compound	case	method	remark	reactive adsorption energy E_ads vs. gas-phase adsorbate (more negative = stronger binding) [eV]
TaCl5 on clean Si(100)-p(2×2) with buckled dimers	coverage 0.85 per nm², reacted: split into TaCl4 (on Si) and Cl (on Si), 1 Ta-Cl bond opened	rev-vdW-DF2//r2SCAN+rVV10	the same calculation in r2SCAN+rVV10 missed its lab check; other products may be lower	-2.23
SiH3(NMe2) adsorbed on bare β-Ga2O3(010)	coverage 0.73 per nm², reacted: split into SiC2H8N (on Ga and O) and H (on Ga), 1 Si-H bond opened	rev-vdW-DF2//r2SCAN+rVV10	not checked against measurements; the surface is metastable, as it has a lower form; other products may be lower	-3.38
AlHMe2 adsorbed on fluorinated monoclinic HfO2(-111), with 18.3 F per nm²	coverage 0.76 per nm², reacted: split into AlCH3 (on F) and CH4 (unbound), 1 Al-H and 1 Al-C bonds opened and 1 C-H bond formed	HSE06-D3//r2SCAN+rVV10	not checked against measurements; counts from the monomer, though the vapour can be largely dimers; the surface is metastable, as it has a lower form; other products may be lower	-2.03
AlMe3 adsorbed on InP(100)-(2×2), ending in P dimers with one H each	coverage 0.72 per nm², reacted: split into AlC2H6 (on P) and CH3 (on P), 1 Al-C bond opened	ωB97M-V//r2SCAN+rVV10	not checked against measurements; counts from the monomer, though the vapour can be largely dimers; other products may be lower	-2.16
HCl adsorbed on bare tetragonal SrTiO3(001), SrO-ended	coverage 0.83 per nm², reacted: split into Cl (on Sr) and H (on O), 1 Cl-H bond opened	rev-vdW-DF2//r2SCAN+rVV10	not checked against measurements; the real surface's reconstruction is left out; other products may be lower	-2.48
BCl3 adsorbed on bare amorphous InGaZnO4	coverage 0.86 per nm², reacted: split into BCl2 (on O and Zn) and Cl (on Ga), 1 B-Cl bond opened	rev-vdW-DF2//r2SCAN+rVV10	not checked against measurements; one small patch, and a learned potential made the glass; other products may be lower	-2.85
ZrCl4 + bare TiN(111) (Ti-terminated) system	coverage 1.08 per nm², reacted: split into ZrCl2 (on Ti) and 2 × Cl (on Ti), 2 Zr-Cl bonds opened	rev-vdW-DF2	the same calculation in r2SCAN+rVV10 missed its lab check; other products may be lower	-5.65
Si2H6/W(110), clean surface	coverage 0.88 per nm², reacted: split into 2 × SiH3 (on W), 1 Si-Si bond opened	r2SCAN+rVV10	this method missed its lab check; other products may be lower	-5.68
HF on bare beta-Si3N4(0001)	coverage 0.67 per nm², reacted: split into F (on Si) and H (on N), 1 F-H bond opened	RPBE-D3//r2SCAN+rVV10	not checked against measurements; the surface is metastable, as it has a lower form	-3.71
tBuOH adsorbed on Si0.5Ge0.5(100)-(2×1), with one H on each dimer atom	coverage 0.82 per nm², reacted: split into C4H9O (on Si) and H (on Ge), 1 O-H bond opened	HSE06-D3//r2SCAN+rVV10	not checked against measurements; one random arrangement of the alloy; other products may be lower	-0.90
HBr adsorbed on hydroxylated hexagonal La2O3(0001), with 10.0 OH per nm²	coverage 0.83 per nm², reacted: split into Br (on La) and H (on O), 1 Br-H bond opened	ωB97M-V//r2SCAN+rVV10	not checked against measurements; one of several forms of this termination; the surface is metastable, as it has a lower form; other products may be lower	-2.35
NF3 on clean Ge(100)-p(2×2) with buckled dimers	coverage 0.78 per nm², reacted: split into NF2 (on Ge) and F (on Ge), 1 F-N bond opened	ωB97M-V//r2SCAN+rVV10	the same calculation in r2SCAN+rVV10 missed its lab check; other products may be lower	-3.70
AlMe3 adsorbed on α-cristobalite SiO2(101) with 4.9 Cl per nm²	coverage 0.61 per nm², reacted: split into AlC2H6Cl (with Cl from the surface, unbound) and CH3 (on Si), 1 Al-C bond opened	RPBE-D3//r2SCAN+rVV10	not checked against measurements; counts from the monomer, though the vapour can be largely dimers; other products may be lower	-1.35
SiCl4 on GaN(0001) with 75% of top Ga sites capped by NH2 and 25% by NH3	coverage 0.95 per nm², reacted: split into SiNH2Cl3 (with NH2 from the surface, unbound) and Cl (on Ga), 1 Si-Cl bond opened	RPBE-D3//r2SCAN+rVV10	not checked against measurements; the slab has an unscreened polarization field; other products may be lower	-1.49
RuO4 adsorbed on bare Rh(111)	coverage 1.01 per nm², reacted: split into RuO3 (on Rh) and O (on Rh), 1 Ru-O bond opened	rev-vdW-DF2	the same calculation in r2SCAN+rVV10 missed its lab check; other products may be lower	-3.48
COS/Mo(110), clean surface	coverage 0.89 per nm², reacted: split into CO (on Mo) and S (on Mo), 1 S-C bond opened	vdW-DF2	the same calculation in r2SCAN+rVV10 missed its lab check; other products may be lower	-3.67
MgCp2 adsorbed on bare RuAl(110)	coverage 1.00 per nm², reacted: split into MgC5H5 (on Al and Ru) and C5H5 (on Ru), 5 Mg-C bonds opened	r2SCAN+rVV10	this method missed its lab check; other products may be lower	-2.87
SiH2(NHtBu)2 adsorbed on bare Ir(111)	coverage 0.63 per nm², reacted: split into SiC8H20N2 (on Ir) and 2 × H (on Ir), 2 Si-H bonds opened	r2SCAN+rVV10	this method missed its lab check; other products may be lower	-4.52
XeF2 adsorbed at the bare (10-10) facet of AlN	coverage 1.08 per nm², reacted: split into Xe (on Al) and 2 × F (on Al), 2 Xe-F bonds opened	r2SCAN+rVV10	not checked against measurements	-7.11
adsorbed H2Se on a bare α-Al2O3 (0001) surface	coverage 0.73 per nm², reacted: split into SeH (on Al) and H (on O), 1 Se-H bond opened	ωB97M-V//r2SCAN+rVV10	not checked against measurements; other products may be lower	-1.65
InMe3 adsorbed on fluorinated bixbyite In2O3(111), with 10.1 F per nm²	coverage 0.56 per nm², reacted: split into InC2H6 (on F and O) and CH3 (on O), 1 In-C bond opened	rev-vdW-DF2//r2SCAN+rVV10	not checked against measurements; electrons probably enter the slab's conduction band, so it's sensitive to the cell and method; one of several forms of this termination; other products may be lower	-2.63
ZnMe2 adsorbed on hydroxylated wurtzite ZnO(0001), with 5.6 bridging OH per nm²	coverage 0.92 per nm², reacted: split into ZnCH3 (on O) and CH3 (on Zn), 1 Zn-C bond opened	RPBE-D3//r2SCAN+rVV10	not checked against measurements; the slab has an unscreened polarization field; other products may be lower	-1.68
benzotriazole adsorbed on hydroxylated monoclinic ZrO2(-111), with 4.5 bridging OH per nm²	coverage 0.75 per nm², reacted: split into C6H4N3 (on Zr) and H (on O), 1 N-H bond opened	r2SCAN+rVV10	not checked against measurements; other products may be lower	-2.10
Zr(NMe2)4 adsorbed on bare rutile TiO2(110)	coverage 0.87 per nm², reacted: split into ZrC6H18N3 (on O and Ti) and C2H6N (on Ti), 1 Zr-N bond opened	rev-vdW-DF2//r2SCAN+rVV10	not checked against measurements; depends on the slab's thickness; other products may be lower	-3.55
hexafluoroacetylacetone (enol) adsorbed on bare rutile SnO2(110)	coverage 0.78 per nm², reacted: split into C5HO2F6 (on Sn) and H (on O), 1 O-H bond opened	rev-vdW-DF2//r2SCAN+rVV10	not checked against measurements; depends on the slab's thickness; other products may be lower	-2.51
Si2Cl6 on the clean bixbyite Y2O3(111) surface	coverage 0.52 per nm², reacted: split into Si2Cl4 (on O) and 2 × Cl (on Y), 2 Si-Cl bonds opened	ωB97M-V//r2SCAN+rVV10	not checked against measurements; other products may be lower	-7.76
amorphous Ta2O5 bearing 4.7 OH per nm², with adsorbed SiCl4	coverage 0.79 per nm², reacted: split into SiCl3 (on O) and Cl (unbound), 1 Si-Cl bond opened	RPBE-D3//r2SCAN+rVV10	not checked against measurements; one small patch, and a learned potential made the glass; the surface is metastable, as it has a lower form; other products may be lower	-1.66
SF6/Co(0001), clean surface	coverage 1.19 per nm², reacted: split into SF4 (on Co) and 2 × F (on Co), 2 S-F bonds opened	r2SCAN+rVV10	this method missed its lab check; other products may be lower	-3.07